{"formula": "CaLi4N2", "sg": "I41/amd", "xc": "HSE06 hybrid DFT", "calculated band gap [eV]": 2.25}
{"formula": "NH3OF4", "sg": "R3", "xc": "rev-vdW-DF2", "total magnetic moment per atom [Bohr magnetons per atom]": 0.00}
{"formula": "LiTe4Zr5", "sg": "I-4", "xc": "r²SCAN+rVV10", "formation enthalpy [eV atom⁻¹]": -0.94}
{"formula": "Ge2Sb2Te5", "sg": "R-3m", "xc": "r²SCAN+D4", "total magnetic moment per atom [Bohr magnetons per atom]": 0.00}
{"formula": "Cs2O11Pb2Si4", "sg": "C2/m", "xc": "r2SCAN meta-GGA", "ε_inf": 2.83, "lowest optical phonon frequency at Γ [1/cm]": -30, "highest zone-centre phonon wavenumber with the longitudinal-optical (LO) correction [1/cm]": 1158}
{"formula": "Cs3SbTe3", "sg": "R3m", "xc": "a fit to the RPA's screening (on r²SCAN's bands)", "reciprocal screening length [Å⁻¹]": 1.10}
{"formula": "NaLiCdO2", "sg": "I212121", "xc": "DD-r²SCANH with spin-orbit coupling", "difference between the lowest direct and fundamental band gaps (E_dir − Eg) in DD-r2SCANH [eV]": 0.00}
{"formula": "massicot (OPb)", "xc": "r2SCAN meta-GGA", "pressure dependence of the mean index of refraction d⟨n⟩/dP [10⁻³ per GPa]": 115.09, "maximum acousto-optic figure of merit M2 for longitudinal waves [10⁻¹⁵ s³/kg]": 1022.11, "max. Brillouin FOM (n⁷p²/ρv) [10⁻⁹ m² s/kg]": 1755.4}
{"formula": "InSe2Zr", "sg": "P-3m1", "xc": "r²SCAN, from the optical spectrum", "plasma frequency of the conduction electrons [eV]": 3.71}
{"formula": "Ta2Te", "sg": "P4/mmm", "xc": "r²SCAN+D4", "spin polarization of the current (negative for minority spin) [%]": 0.0, "root-mean-square Fermi speed ⟨v_F²⟩^(1/2) [10⁵ m/s]": 4.48, "minimum directional plasma frequency [eV]": 0.80, "ħω_p (largest principal component) [eV]": 4.09, "resistivity scaling figure of merit ρ0 × λ [10⁻¹⁶ Ω m²]": 21.4, "ρ × λ (best axis) [10⁻¹⁶ Ω m²]": 14.7}
{"formula": "BaIN3", "sg": "I4/mmm", "xc": "r2SCAN meta-GGA", "highest Γ-point phonon frequency without LO–TO splitting [1/cm]": 2216}
{"formula": "Al2MgSi2", "sg": "P-3m1", "xc": "r2SCAN meta-GGA", "ρ(300 K) [micro-ohm cm]": 71.0}
{"formula": "RhSbSc", "sg": "F-43m", "xc": "DFT (PBEsol)", "ω_log [meV]": 16.4, "intrinsic London penetration depth [nm]": 55, "clean-limit coherence length [nm]": 711, "λ⟨ω²⟩ [meV²]": 151}
{"formula": "As2Cd", "sg": "I4122", "xc": "r²SCAN+D4", "CBM effective mass [mₑ]": 0.22, "experiment": "electron mass 0.2 m_e"}
{"formula": "KNb2S4", "sg": "P-6m2", "xc": "r²SCAN+rVV10", "formation enthalpy [eV atom⁻¹]": -1.45}
{"formula": "Au3Cl6Sc", "sg": "R-3", "xc": "r²SCAN+rVV10", "formation enthalpy [eV atom⁻¹]": -1.16}
{"formula": "Ca3NPt", "sg": "Cmcm", "xc": "r²SCAN+rVV10", "formation enthalpy [eV atom⁻¹]": -0.86}
{"formula": "CaOs2Si2", "sg": "I4/mmm", "xc": "r2SCAN meta-GGA", "lowest antisite pair formation energy [eV]": 2.67}
{"formula": "Bi2HgTe4", "sg": "R-3m", "xc": "rev-vdW-DF2", "cell volume per atom [Å³ per atom]": 32.8}
{"formula": "HgRa4", "sg": "I4/m", "xc": "DFT (PBEsol)", "ω_log [meV]": 4.6, "intrinsic London penetration depth [nm]": 89, "clean-limit coherence length [nm]": 518, "λ⟨ω²⟩ [meV²]": 15}
{"formula": "AlI3Te6", "sg": "R-3c", "xc": "r²SCAN+D4", "mass density [g/cc]": 5.44, "decomposition energy (negative if stable) [meV/atom]": 105}
{"formula": "N5Nb2V", "sg": "Cmcm", "xc": "r2SCAN meta-GGA", "cell volume per atom [Å³ per atom]": 12.1}
{"formula": "AuGeY", "sg": "P-6m2", "xc": "r2SCAN meta-GGA", "spin polarization of the current (negative for minority spin) [%]": 0.0}
{"formula": "h-MgO", "xc": "HSE06 hybrid DFT", "total magnetic moment per atom [Bohr magnetons per atom]": 0.00}